DFT results

Ti on Si's site near the interface of nitrided SiO2 on the polar faces of 4H-SiC, depth 3.1 Å into 4H-SiC measured from interface 1, the (0001) Si face of 4H-SiC facing nitrided SiO2 by r2SCAN meta-GGA (remark: one site in one model) => transition level above valence band of 4H-SiC (0/-1) 2.52 eV